Simulation summary

| crystal | space group | theory | remark | result |
|---|---|---|---|---|
| C2H6Zn | P21/c, no. 14 | HSE06+D3 | doubtful: two programs disagree under rVV10 | V/N 10.0 Å3/atom |
| Lu3Ca | P-6m2, no. 187 | SCAN | - | density of states within about 0.2 eV of the Fermi energy 1.457 states/eV per atom; ⟨vF⟩ 1.401 10⁵ m/s |
| MoZrS4 | Pmmn, no. 59 | rVV10 | - | ΔHf -1.13 eV per atom |
| Nb2ScLaO8 | I-4, no. 82 | MVS | - | calculated VBM–CBM gap 4.15 eV |
| Sn2Mg3Te5 | C2/m, no. 12 | PET-OMAD-S (machine-learned potential) | - | V/N 27.8 Å3/atom |
| CaCdZn2S4 | Amm2 | vdW-DF2 | - | ΔHf -1.18 eV per atom |
| SnKH | P21/m, no. 11 | vdW-DF-C09 | - | direction-averaged hole mass mh (harmonic mean) 0.334 m_0; Hill-averaged shear modulus GH 10.38 GPa; Young's modulus E in the Hill approximation 26.01 GPa; νH 0.253; isotropic aggregate VP 3.071 km s⁻¹ |
| SnW2Se3S2Te | Cm, no. 8 | r2SCAN+rVV10 | - | calculated density 7.299 g/cm^3; average nearest-neighbor distance ⟨dNN⟩ 2.515 Å; length of lattice vector a 17.50 Å; unit-cell edge length b 3.417 Å; length of lattice vector c 7.372 Å; lattice parameter β (conventional cell) 109.2 ° |